First-principles data

With HSE06, we obtain for interstitial Si in α-As2Te3 (C2/m) (remark: the guest may have taken a host atom's site) a nearest-neighbor Si-As distance (charge state 0) of 2.38 Å.